Antisite Si on the N sublattice in β-Si3N4 [P6_3/m, no. 176] (N site in a shell of 3 Si, mean radius 1.73 Å, charge states +1 and 0 with net moments of 0 μB and 1 μB respectively) was studied in DD-r2SCAN (remark: one charge is never the lowest (negative U); such values missed their lab check), where its vertical PL energy, conduction band electron captured by the defect at q = +1 equals 1.32 eV, its vertical optical ionization energy, electron to the conduction band, initial charge state 0 equals 4.16 eV, its photon energy of vertical emission on hole capture at charge 0, if radiative equals 2.79 eV and its vertical absorption energy for exciting a valence band electron to the defect at charge +1 equals 5.63 eV. Within PBE0-D3(BJ)//ωB97X-D3(BJ), the gas-phase dissociative ionization e⁻ + nBuNH2 → nBu⁺ (rearranged) + NH2 + 2 e⁻ (parent molecule: butylamine) is found to have a thermodynamic threshold (T = 0 K) of 10.54 eV.